compound; space group; system; theory; remark; mean atomic volume [Å³ per atom]
TbCu4Au; F-43m, No. 216; -; PBEsol; -; 14.4
BaAu2Al2; C2/m, No. 12; at 0.5 GPa; PET-MAD-S 1.6 (machine-learned potential); -; 23.1
SnGeO3; R-3, No. 148; +1% uniaxial strain along [11-20]; rev-vdW-DF2; -; 15.2
Rb2FeBr5; I4mm; -; PBE0-1/3; not the ground state; 37.6
TiSi2C3; Cmc2_1, No. 36; -; PBEsol; -; 11.1
Nb5Au3; P4/mmm, No. 123; -; PBEsol; -; 17.1
VNiPd; Pmmn; -; PET-OMat-S (machine-learned potential); -; 13.0
Na4Cr3NiO8; P2/m, No. 10; -; PBE+U; -; 10.7
Zr3Se; Cmcm, No. 63; +4.5% uniaxial strain along [010]; MACE-MPA-0 (machine-learned potential); -; 21.0
ScTi2As; Cmcm, No. 63; -; MACE-MPA-0 (machine-learned potential); -; 17.8
ordered Hg0.5Cd0.5S0.75Se0.25; Pmm2, No. 25; -; PBEsol; -; 26.0
ordered YSc0.5Al0.5N2; C2/m, No. 12; -1% uniaxial strain along [010]; PBEsol; -; 12.0
B5P2Bi2Sb; R3m, No. 160; -; r2SCAN+D3(BJ); -; 16.2
InCuTiCl6; P312, No. 149; -; PET-OMAD-S (machine-learned potential); -; 25.3
Ti5WCo4; P4/mmm, No. 123; at 2.5 GPa; r2SCAN; -; 13.4
Mg6GeO8; Fm-3m, No. 225; -; MACE-MPA-0 (machine-learned potential); -; 10.2